Within HISS, MnCoNiZn (F-43m) (remark: doubtful) is found to have an atomic volume of 13.0 Å^3/atom. Within DFT (PBEsol), CaF2-type Al2Pt (+2.4% [111] uniaxial strain) is found to have a calculated band gap of 0.00 eV. Experiment gives unstrained Al2Pt (Fm-3m) a band gap of 0 eV (a metal, no gap). Within DFT (PBEsol), SnIn2I4 (C2/m) is found to have a lowest zone-centre optic mode frequency (negative when imaginary) of 29.68 cm^-1, an orientationally averaged electronic relative permittivity ε_r,∞ of 6.957 and an orientationally averaged refractive index in the long-wavelength limit of 2.638. Ba3SiSeS3O (R3m) was studied in r2SCAN+D3(BJ)-ATM, where its orientationally averaged electronic relative permittivity ε_r,∞ equals 4.336, its orientationally averaged refractive index in the long-wavelength limit equals 2.082 and its optical anisotropy Δn (n_e − n_o) equals -0.157. Within DFT (PBEsol), AlGa4Sb5 (Imm2) is found to have a compression modulus of 52 GPa. Within OFR2, YAu5 (P-62m) is found to have a calculated band gap of 0.00 eV. Within HISS, IrLa (P6_3/mmc) is found to have a DOS within ~0.2 eV of E_F of 0.304 states/eV per atom and a Fermi-surface average of v_F of 5.205 10⁵ m/s. In5PdSc (P4/mmm) was studied in PET-OMAD-S (machine-learned potential), where its compression modulus equals 72 GPa.